Calculated properties

clean (100)-oriented TiN surface, reaction MoCl5 → MoCl4* + Cl* at a full inhibitor layer of hexanethiol (bound by HexSH → C6H13S* + ½ H2; 5.6 per nm²), less one molecule per cell,, 1.78 nm² cell | optB88-vdW//r²SCAN+rVV10 (remark: not checked against measurements; other bonds change too; the inhibitors move aside, over an unknown barrier) | reaction energy (from the separated reactants to the adsorbed products) -3.37 eV
RuH(PF2)* → RuH* + PF2* on Ru(0001) | rev-vdW-DF2 (remark: this method puts whole depositions too far uphill) | reaction energy (each species adsorbed separately) 0.12 eV